{"formula": "Li11Ti5O16", "sg": "P-1, #2", "xc": "r²SCAN", "volume [Å3/atom]": 8.8}